rev-vdW-DF2 gives the dissociation of adsorbed H2 into 2 adsorbed H atoms on Ru(10-15) at an EtCp coverage of 2.4 nm⁻² (supercell area of 1.69 nm²) (remark: this method missed its lab check on clean surfaces' barriers; the clean surface's cell may differ in width) a ΔETS relative to the clean surface (gas-phase reference for both) of 0.27 eV.
r2SCAN gives HfO2 in the polar orthorhombic phase (space group Pca2_1, No. 29) with uncompensated V_O on 3.12% of O sites (monodomain (111) film under +2% biaxial epitaxial strain, Hf32O62 cell, long axis along 1, polarization (relative to fluorite) along 3) (remark: not checked against measurements) a stiffness coefficient C44 of 89 GPa, a stiffness coefficient C55 of 70 GPa and a stiffness coefficient C66 of 117 GPa.
LAK on r2SCAN geometries gives an O atom (bonded to 2 In and 1 Ga; 2.66 Å from the defect) at an O vacancy holding two H (charge +2; as one H on metal and a hydroxyl; the missing O was bonded to 1 In and 2 Ga; nearest metals In at 2.0 Å, Ga at 2.2 Å, Ga at 2.2 Å, Ga at 3.2 Å and In at 3.3 Å) in indium gallium oxide (amorphous, 1 In per 1 Ga) (remark: such values missed their lab check; a learned potential made the glass; the structure isn't a minimum in HSE06) an oxygen-17 quadrupolar coupling C_Q of 5.03 MHz.
CCSD(T)//ωB97X-D3(BJ) predicts that the reaction ZrCl2(NH2)2(g) + e⁻ → ZrCl(NH2)2(g) + Cl⁻(g) (remark: not checked against measurements) has a thermochemical threshold Eth(0 K) of 1.56 eV.
ωB97M-V/C-PCM//B3LYP-D4 gives the cleavage of the Y–O bond by H2O2 (O–O bond retained) in water for the YF2(H2O)-OY(OH)2(H2O) cluster model of Y2O3 (3 extra explicit H2O, [etchant] = 1 M, incoming ligand coordinates to the metal first) (remark: this method missed its lab check; the change with temperature is unreliable; the metal has fewer neighbors than in many solids, so may react far more easily than its film; the metal may hold too few waters; ωB97M-V's barriers on metals are below measured ones; forms with a further bridge, which can be much lower, were left out) a log10 of the per-bond transition state theory rate in s⁻¹ at 80 °C in 1 M etchant of 4.4.
rev-vdW-DF2 predicts that an ordered monolayer of the thiol C2H6S (R-SH → RS* + ½ H2, R = ethyl) on bare Au(111) surface (1-molecule cell, 4.58 molecules/nm²) (remark: this kind of calculation missed its lab check; without the metal adatoms that real thiolates bind; without the herringbone reconstruction) has a molecular layer thickness, taken as the vertical distance from the uncoated surface's top atom to the layer's top atom, H not counted of 4.0 Å.
r2SCAN+rVV10 predicts that a freestanding HfO2 membrane with (100) faces and 6 cation layers, derived from the monoclinic P21/c polymorph (adsorbate density 1 H2O/27 Å² on each face) (remark: not checked against measurements) has an average bond length d_avg between surface OH and its 2 coordinating cations of 2.10 Å and an average Bader charge per surface OH group with 2 cation neighbors of -0.65 e.
r2SCAN + T-matrix and Boltzmann transport gives Ga-site Si in hexagonal GaN (q = +1, defect density 1×10²⁰ cm⁻³, without phonon-carrier scattering, orientational average) (remark: this method missed its lab check on dopants that give free carriers; the defect's scattering is probably a little low) a suppression of the phonon thermal conductivity at 300 K of 33 % and an increase in thermal resistivity at 300 K of 2.0 m K/kW.
r2SCAN-D4//ωB97X-D3(BJ) predicts that the gas-phase dissociative ionization e⁻ + SiF2BrI → SiF2I + Br⁺ + 2 e⁻ (remark: not checked against measurements) has a thermochemical threshold Eth(0 K) of 15.75 eV.
r2SCAN+rVV10 gives the band of the antisymmetric Si-O stretch of O bonded to two Si (one mode per cell) at the reacting site after the step O-H* + Si(nPr)Cl3 → O-Si(nPr)Cl2* + HCl on α-cristobalite SiO2(101) slab bearing 4.9 single silanols (≡Si-OH) per square nanometer of surface (1.6 nm² surface cell) (remark: not checked against measurements; the product may have lower forms) an absolute IR intensity A per cell (E-field perpendicular to the surface) of 310 km/mol.
r2SCAN gives interstitial H at the coincidence interface of B20 CoSi(001) with N-terminated TiN(111) (one solute atom per 1.15 nm², matched at 6:15 surface cells, rotated by 0°, TiN strained by 1.5% and -2.4%) (remark: not checked against measurements; an idealized interface, with no sites tried inside the TiN; may not be fully relaxed; the host has moments that may be an artifact; the interface was relaxed in a higher electronic state) a free-surface segregation energy from an interstitial site in bulk CoSi (negative if bound), solute on the CoSi fracture surface of -1.29 eV.
HSE06 gives Mo-site Ge in rhombohedral MoS2 a (0/1−) level relative to the valence band maximum of 0.19 eV, a (0/1−) level's depth below the conduction band minimum of 1.15 eV, a (1−/2−) level relative to the valence band maximum of 0.64 eV and a (1−/2−) level's depth below the conduction band minimum of 0.70 eV.
B2GP-PLYP-D3(BJ)//ωB97X-D3(BJ) gives the gas-phase ion-pair formation e⁻ + PtMe2(cod) → PtMe(cod)⁺ + CH3⁻ + e⁻ (cod: 1,5-cyclooctadiene) (remark: not checked against measurements) a thermochemical threshold Eth(0 K) of 8.97 eV.
PBE0-D3(BJ)//ωB97X-D3(BJ) predicts that the gas-phase ion-pair formation e⁻ + MgEt(OH) → Mg(OH)⁻ + C2H5⁺ + e⁻ (remark: not checked against measurements) has a thermochemical threshold Eth(0 K) of 9.31 eV.
r2SCAN gives an extra Cu atom in amorphous Hf2Si2O5N2 (charge +1, Fermi level at mid-gap, mean over cells' lowest sites) (remark: not checked against measurements; a learned potential made the glass) a solution energy referenced to bulk Cu of 1.04 eV and a solution energy with a gas-phase Cu atom as reference of -2.85 eV.
r2SCAN+rVV10 gives the reaction N-H* + Mo(NtBu)2(NMe2)2 → N-Mo(NtBu)2(NMe2)* + HNMe2 (Mo(NtBu)2(NMe2)2 = bis(tert-butylimido)bis(dimethylamido)molybdenum) at a full inhibitor layer of butanal (bound by butanal → C4H8O*; 0.9 per nm²) on NH2/NH-terminated amorphous Si3N4 (4.3 NH2/nm², 4.3 NH/nm²) (surface cell area 1.16 nm²) (remark: one patch of a glass that a learned potential made; the slab has a lower form) a shorter reacting H-N distance at the transition state of 1.26 Å, a reacting H-N distance at the transition state (longer of two) of 1.30 Å, a shorter reacting Mo-N distance at the transition state of 2.18 Å and a reacting Mo-N distance at the transition state (longer of two) of 2.46 Å.
DD-PBE0 on HSE06 geometries gives Hf on In's site next to a vacancy of In in InGaZnO4 in P2/m (Ga and Zn ordered in rows, charge -1, spin 1/2, on the In site with 6 O at a mean 2.19 Å and the In site with 6 O at a mean 2.19 Å, about C1 symmetry, nucleus: In with 6 O at 2.14 to 2.22 Å, 5.07 Å from the atom with the most spin) (remark: the isotropic part lacks core polarization) an isotropic hyperfine coupling constant a_iso for ¹¹⁵In of -5.12 MHz and a ¹¹⁵In dipolar hyperfine coupling T (A∥ = A_iso + 2T) of 0.25 MHz.
DD-PBE0 gives a molecule of O2 occupying an interstice in an amorphous oxide of Ga and Zn in the atomic ratio 5:1 (void-adjacent site where it sits as triplet O2 in charge state 0, neither O bonded to a metal) (remark: a learned potential made the glass; not checked against measurements, and a related check on crystals missed; one site in one model) a (0/2−) level's depth below the conduction band minimum of 1.60 eV, a (0/1−) level's depth below the conduction band minimum of 1.81 eV and a (1−/2−) level's depth below the conduction band minimum of 1.39 eV.
optB88-vdW//rev-vdW-DF2 predicts that the reaction Co(tmeda)Cl* + AlH(CH3)2Cl* → Co(tmeda)(CH3)Cl* + AlH(CH3)Cl* on Al/Co-terminated CoAl(110) (tmeda: tetramethylethylenediamine) (remark: this method puts whole depositions too far uphill) has a ΔE_rxn (species adsorbed separately) of 0.17 eV.
LDA predicts that anatase-type TiO2 doped with 1 Ti-site Sc and 1 O-site Cl per 8 formula units (most stable of the configurations tested, unstressed) (remark: the same calculation in r2SCAN+rVV10 missed its lab check; these methods wrongly put other TiO2 phases below rutile) has an E − E_rutile of 42.4 meV per formula unit.
RPA+rSE@PBEsol//r2SCAN+rVV10 predicts that GaMe3 adsorbed on Si(111), with one H on each top Si atom (molecular adsorption, coverage 0.87 nm⁻²) (remark: not checked against measurements) has an adsorption energy (negative if bound) of -0.37 eV.
r2SCAN-D4//PBE0-D3(BJ) predicts that the gas-phase reaction [GaCl]2 → 2 GaCl has a heat of dissociation at 298 K of 63.3 kJ/mol.
PBE0-D3(BJ)//ωB97X-D3(BJ) gives the gas-phase ion-pair formation e⁻ + ZnCl2(NCMe) → ZnCl(NCMe)⁺ + Cl⁻ + e⁻ (NCMe: acetonitrile) (remark: not checked against measurements) a thermochemical threshold Eth(0 K) of 6.81 eV.
ωB97M-V//ωB97X-D3(BJ) predicts that gaseous GeI (name: iodogermylidyne radical) has a contribution of germanium 4p atomic orbitals to the molecular orbital holding the excess electron in the relaxed anion of 91 %, a contribution of iodine 5p atomic orbitals to the molecular orbital holding the excess electron in the relaxed anion of 8 % and a r_rms (added-electron orbital, anion at its optimized geometry) of 2.0 Å.
r2SCAN gives H at the coincidence interface of Mo(110) with bcc Ta(110) (most stable site, one solute atom per 0.63 nm², matched at 9:8 surface cells, rotated by 19.5°, Ta strained by 1.1% and 1.1%) (remark: an idealized interface, with no sites tried inside the Ta; an atom of the conductor has entered the other material) a closest H-Ta separation at the solute atom of 1.88 Å, a Bader charge on the H solute atom of -0.69 e and an atomic volume of the H solute (Voronoi) of 10.0 Å3.
transition-state theory on rev-vdW-DF2//r2SCAN+rVV10 gives the reaction O-H* + SiMe3(NMe2) → O-SiMe3* + HNMe2 (SiMe3(NMe2) = (dimethylamino)trimethylsilane) on hydroxylated rutile SnO2(110), with 4.7 terminal OH and 4.7 bridging OH per nm² (1.29 nm² supercell, gas pressure 10 Pa) (remark: this method missed its lab check on sticking probabilities; a lower path may exist; a lower, reacted state exists; sensitive to the slab's thickness) an Ea(from adsorbed state, 250 °C) in the Arrhenius rate law of 0.85 eV, a log10[k(250 °C)/s⁻¹] for the adsorbed precursor state reacting of 3.1, a log10 of the back-reaction rate constant in s⁻¹ at 250 °C of 2.6 and a decadic logarithm of the reaction probability per incident molecule at 250 °C of -8.7.
rev-vdW-DF2 predicts that the reaction C2H4* → CH2CH* + H* on Mo/Si-terminated tetragonal MoSi2(110) (remark: this method missed its lab check) has an activation energy (Ea) relative to the adsorbed reactant state of 0.58 eV and a transition-state energy relative to the gas-phase reactant of -0.67 eV.
HSE06 ΔSCF on r2SCAN+rVV10 geometries gives a Br atom (bonded to Sn; one of 4 alike) of gaseous tin tetrabromide (SnBr4) (free gas-phase molecule) a Br 3d5/2 binding energy (referenced to the vacuum level, calibrated to one measured line) of 76.26 eV and a chemical shift ΔEb of the bromine 3d5/2 binding energy relative to bromine bonded to hydrogen in HBr vapour of -1.10 eV.
HSE06 predicts that a Si dangling bond (backed by one Ge, one O and one Si) near the interface of SiO2 on Si0.5Ge0.5(001) strained to Si (0.7 Å into the Si0.5Ge0.5 from interface 2) (remark: one site in one model) has a net spin magnetic moment in charge state 0 of 1 μ_B, a d(Si–O), shortest bond of the Si atom, q = 0 of 1.634 Å, an IAO charge of the Si atom, charge state 0 of 0.57 e and a Hirshfeld spin on the main spin-bearing atom, Si, q = 0 of 0.53 μ_B.
rev-vdW-DF2 predicts that Ta(HCl)NCl3 adsorbed on N-terminated ε-TaN(10-11) (remark: this method missed its lab check; some starts fell apart, so it may be short-lived) has an E_f (vs. Ta(s), HCl(g), NH3(g), H2(g)) of -7.28 eV.
r2SCAN+rVV10 predicts that a free-standing (010) film of 6 cation layers cut from monoclinic (P21/c) Hf0.5Zr0.5O2 (Hf and Zr in alternate planes, at -3% biaxial strain, bare) (remark: not checked against measurements) has a σxx of the identically strained bulk (x ∥ 4.95 Å in-plane lattice vector, tensile > 0) of -8.73 GPa, an in-plane stress σ orthogonal to the 4.95 Å cell vector (bulk reference at the same strain, + tensile, − compressive) of -7.94 GPa, a magnitude of the in-plane shear stress along the 4.95 Å cell edge in the bulk crystal at the same strain of 2.96 GPa, a surface stress component parallel to the 4.95 Å lattice vector (positive = tensile) of -1.63 N/m, an in-plane surface stress normal to the 4.95 Å lattice vector (positive = tensile) of 0.41 N/m and an absolute value of the shear surface stress τxy with x parallel to the 4.95 Å lattice vector of 0.43 N/m.
r2SCAN gives Al-terminated L12 Al3Sc(100) with one adsorbed F atom per cell (134 Å² surface cell) an avg. Al-F bond length, deposit–substrate of 1.88 Å.